Computed values

compound; space group; functional; remark; result
tetragonal Ta₈Ru₃Mg; #123; DFT (PBEsol); -; density of states within about 0.4 eV of the Fermi level 0.825 states/eV per atom
trigonal Mn₆CN₂; #162; r2SCAN meta-GGA; doubtful; volume 10.1 Å³/atom
monoclinic Ru₄NiAl₅; #12; TM; -; density of states within about 0.2 eV of the Fermi level 0.485 states/eV per atom
tetragonal ScNbCu₄Ga₂; #123; MACE-MPA-0 (machine-learned potential); -; "elastic constant C44 66.06 GPa; Poisson's ratio (Hill average) 0.339; longitudinal speed of sound in a polycrystal 4.474 km/s; transverse speed of sound in a polycrystal 2.208 km/s; elastic Debye temperature 301.7 K"